Computed values

* Ir(111), with a quarter layer of O in fcc hollows (2×2), Cl atom (bonded to H, and to Ir of the surface; donating an H bond to O) of intact adsorbed HCl, coverage 0.98 per nm²: r2SCAN+rVV10 (remark: at best metastable, as a reacted form is lower) r(Cl-H) 1.31 angstrom, interatomic distance of the Cl-Ir bond (adsorbate to substrate) 2.54 angstrom, H···A contact length of the donated hydrogen bond (A = O) 2.00 angstrom, perpendicular height above the outermost heavy atom of the adsorbate-free substrate 1.3 angstrom
* Ru [P63/mmc], slip by 1/3[1-100] on (0001), under 3% tensile strain along the plane's normal, counting the work against that constant stress: LDA on r2SCAN geometries (remark: not checked against measurements) γ_us (normal relaxation only) 874 mJ/m², generalised stacking fault energy at complete slip, with relaxation restricted to the normal direction 545 mJ/m²
* molybdenum [Im-3m], freestanding 1.37 nm (111) film, 15-monolayer film, J ∥ [1-21], 300 K: PBEsol + non-self-consistent spin-orbit coupling on rescaled r2SCAN geometries (remark: not checked against measurements) ballistic conductance per unit width at E − E_F = -0.2 eV 10.9 G₀/nm, ballistic conductance per unit width at E − E_F = -0.1 eV 8.82 G₀/nm, ballistic conductance per unit width at E − E_F = +0.1 eV 8.21 G₀/nm, ballistic conductance per unit width at E − E_F = +0.2 eV 7.06 G₀/nm
* wurtzite ZnO [P63mc], Au on Zn's site, charge -1, Au relaxed off the site, no free-carrier scattering, averaged over directions: PBEsol (partly with r2SCAN force constants) + T-matrix and Boltzmann transport (remark: the same calculation in r2SCAN missed its lab check on dopants that give free carriers; the defect's scattering is probably a little low) lattice thermal conductivity κ_L (300 K, 1e17 defects/cm³) 46.2 W/(m K), κ_ph (T = 300 K, n_def = 1 × 10¹⁸ cm⁻³) 45.1 W/(m K), lattice thermal conductivity at 300 K for a defect concentration of 1 × 10¹⁹ cm⁻³ 38.5 W/(m K), lattice thermal conductivity κ_L (300 K, 1e20 defects/cm³) 22.7 W/(m K), lattice thermal conductivity at 300 K for a defect concentration of 1 × 10²¹ cm⁻³ 7.92 W/(m K)
* gas-phase reaction Hf(CH3O)3Cp + SiH3NHSiH3 → Hf(N(SiH3)2)(CH3O)3 + CpH, second reactant: a molecular model of an imide bridge; surface modeled: silicon nitride: transition-state theory with Eckart tunneling on ωB97M-V//ωB97X-D3(BJ) (remark: not checked against measurements) log10 of the reaction efficiency k/k_coll at 100 °C in the high-pressure limit -21.0, log10 of the reaction efficiency k/k_coll at 200 °C in the high-pressure limit -18.2, log10 of the reaction efficiency k/k_coll at 300 °C in the high-pressure limit -16.2, log10 of the reaction efficiency k/k_coll at 400 °C in the high-pressure limit -14.8
* interstitial Cu atom in phosphosilicate glass with P/Si ratio 1/8, E_F = E_g/2 above the VBM: r2SCAN+rVV10 on r2SCAN geometries (remark: not checked against measurements; the glass is a bond-switching model) energetically favored charge state 1 e
* elementary step CH₃C(CH₂)O* → CH₃C(CH)O* + H* at the N/Ti-terminated (100) surface of TiN: harmonic transition-state theory on rev-vdW-DF2 (remark: this method missed its lab check on barriers) log10(k_f/s⁻¹) at 200 °C -0.4, log10(k_f/s⁻¹) at 300 °C 1.9, log10(k_f/s⁻¹) at 400 °C 3.4, 300 °C reverse rate constant per site at unit coverages, log10(k/s⁻¹) 10.1
* m-hafnium oxide, Sn-on-Hf substitution (Sn_Hf), spin state with total moment 0 μB for defect charge 0 and 1 μB for defect charge -1: DD-r2SCAN (remark: one charge is never the lowest (negative U); from an extrapolated curve; such values missed their lab check) relaxation energy in charge state -1, from the equilibrium geometry of charge state 0 1.18 eV, Huang–Rhys factor in charge state -1, starting from the geometry of charge state 0 25